When Mg2NiAg (P4/mmm) is calculated with rSCAN, the formation energy is -0.15 eV/atom.
When AgCNS (R3m) (+1.5% uniaxial strain along [1-100], other dimensions held) is calculated with DFT-PBEsol, the static dielectric constant is 5.7.
We ran WC on trigonal RbNaAg<sub>2</sub>Se<sub>2</sub> (P-3m1) and found that its formation energy is -0.67 eV/atom.
We ran MACE-MPA-0 (machine-learned potential) on rhombohedral ordered Mg<sub>0.5</sub>Cd<sub>0.5</sub>Te (R3m) and found that its lowest zone-center optical phonon frequency (negative if imaginary) is 30.82 cm⁻¹.